Calculated properties

According to DFT-r2SCAN, P substituting for N in beta-trisilicon tetranitride (on the N site with 3 Si neighbours at a mean 1.74 Å, net spin 1 μB at charge -1 and 0 μB at charge -2, in a metastable form at charge -1) (remark: one charge is never the lowest (negative U); such energies were too low in their lab check) has a vertical optical emission energy, conduction band to defect, charge -1 before capture of 0.85 eV, an E$_{opt}$ (vertical), electron photoionization to the conduction band from charge -2 of 2.76 eV, a classical (Franck-Condon) emission energy for radiative hole capture at charge -2 of 2.23 eV and a Franck-Condon photoionization energy for hole release from charge -1 of 4.14 eV. At the r2SCAN ΔSCF on r2SCAN+rVV10 geometries level, an S atom (in O2S; bonded to 2 O, and to Si of the surface) of reacted SO2 (inserted into a surface Si-Si bond) on Si(100)-(2×1) with two Cl atoms per dimer, one at each end (coverage 0.85 per nm²) (remark: not checked against measurements; other products may be lower; less sure, as electrons probably drifted into a level that the hole pulls down) shows a S 2p3/2 CLS relative to S coordinated to 2 O in an isolated SO$_{2}$ molecule of -3.82 eV and a final-state contribution to the S 2p3/2 core-level shift relative to S bonded to 2 O in gas-phase SO$_{2}$ of -3.47 eV. According to r2SCAN+rVV10, a free-standing (110) film of 4 cation layers cut from rutile (P42/mnm) GeO2 (in-plane lattice relaxed, with areas as cut, bare) (remark: not checked against measurements) has a cation sublattice layer spacing L1–L2 (L1 at the surface, both faces averaged) of 3.146 Å and a cation sublattice layer spacing L2–L3 (L1 at the surface, both faces averaged) of 3.162 Å. According to r2SCAN+rVV10//rev-vdW-DF2, the reaction CH2N* → CH2* + N* on Ir(111) (remark: the same calculation in rev-vdW-DF2 missed its lab check) has an E$_{a}$ from the adsorbed reactant of 1.73 eV. According to DFT-r2SCAN, a Ga atom (neighbours O at 1.82, 1.89, 1.94 and 2.19 Å; H at 1.68 Å; nearest metal Zn at 3.03 Å; 1.68 Å from the defect) at an O vacancy holding one H (charge -1; as H on metal; the missing O was bonded to 2 In and 1 Ga; nearest metals Ga at 1.7 Å, In at 2.1 Å, Zn at 2.7 Å, In at 3.4 Å and Zn at 3.5 Å) in amorphous In-Ga-Zn-O (In:Ga:Zn = 4:2:3) (remark: such values missed their lab check; a learned potential made the glass; it may ionize in a larger cell; metals trap two of the electrons, and in HSE06 such forms are almost never as stable as charge +1; includes a lasting rearrangement of the glass) has a C_Q(⁷¹Ga) of -15.9 MHz and a η (EFG) of 0.58. According to DFT-r2SCAN, a Zn atom (bonded to 4 O and 1 H; to 5 O without the defect; 1.68 Å from the defect) at an O vacancy holding one H (charge -1; as H on metal; the missing O was bonded to 2 In and 2 Zn; nearest metals In at 1.6 Å, In at 1.9 Å, In at 2.5 Å, Zn at 2.5 Å and Zn at 2.8 Å) in amorphous In-Ga-Zn oxide (In:Ga:Zn = 5:1:6) (remark: not checked against measurements; a learned potential made the glass; it may ionize in a larger cell; metals trap two of the electrons, and in HSE06 such forms are almost never as stable as charge +1; includes a lasting rearrangement of the glass; without the cell's charged background, about 0.2 eV higher per unit of positive charge; with the core hole its sign may differ) has a Zn 1s BE shift (initial state only) vs. mean Zn BE of the defect-free film of 0.02 eV and a Zn 1s BE shift (initial state only, same atom, defective minus pristine) of 0.22 eV. According to optB88-vdW on rev-vdW-DF2 geometries, an ordered monolayer of the thiol C6H5F9S (R-SH → RS* + ½ H2, R = 1H,1H,2H,2H-perfluorohexyl) on pristine Mo(110) (3.58 molecules per nm², 1 per cell) (remark: this kind of calculation missed its lab check; such changes were mostly too negative; noisy by about 0.05 eV) has a change in work function after coating (Δφ) of 0.13 eV. At the HSE06 on r2SCAN geometries level, an In atom (neighbours O at 2.10, 2.11, 2.21, 2.23 and 2.36 Å; nearest metal Ga at 3.10 Å; 1.71 Å from the defect) at an O vacancy (charge +1; the missing O was bonded to 2 In and 1 Ga; nearest metals In at 1.7 Å, Ga at 2.0 Å, In at 2.3 Å, In at 3.0 Å and In at 3.4 Å) in amorphous In-Ga-Zn-O (In:Ga:Zn = 3:1:1) (remark: not checked against measurements; a learned potential made the glass; it may ionize in a larger cell; this method's Ga and In couplings were 30 to 70% too small in two measured radicals; the isotropic part lacks core polarization; this form is never the stable one in HSE06) shows a ¹¹⁵In isotropic hyperfine coupling constant of 1766 MHz, a smallest-magnitude eigenvalue of the In-115 hyperfine matrix of 1717 MHz, a ¹¹⁵In hyperfine interaction along the principal axis of second-strongest coupling of 1718 MHz and a ¹¹⁵In hyperfine coupling tensor principal component (largest in magnitude) of 1864 MHz.